glassy SiO2-SrO-B2O3 (molar ratio 74.3:20.9:4.7) / r2SCAN with HSE06's shift (remark: a learned potential made the glass) / calculated optical band gap Eg from the Tauc plot 6.54 eV / refractive index at 633 nm 1.527